Calculated properties

* rhombohedral yttrium oxide fluoride (R-3m), substitutional C on the O site, under the most favourable growth conditions for the dopant, Δμ_C = -0.14 eV and Δμ_O = -5.94 eV relative to the elemental phases: r2SCAN with HSE06 band edges (remark: an unsure finite-size correction; not checked against measurements) formation energy with Fermi level at valence band top (charge +5) -9.54 eV
* Al$_{8}$As$_{7}$Sb (F-43m), substitutional Rh on the Al site, ordered alloy, 16e, first shell 3 As and 1 Sb at 2.49 Å on average, optimal growth conditions for the defect, Δμ_Rh = -1.79 eV, Δμ_Al = -0.54 eV (elemental reference): r2SCAN with HSE06 band edges (remark: not checked against measurements) formation energy with Fermi level at valence band top (charge +2) 2.56 eV, formation energy with Fermi level at valence band top (charge +1) 2.72 eV, formation energy with Fermi level at valence band top (charge 0) 3.37 eV, formation energy with Fermi level at valence band top (charge -1) 4.61 eV, formation energy with Fermi level at valence band top (charge -2) 6.54 eV, formation energy with Fermi level at valence band top (charge -3) 8.74 eV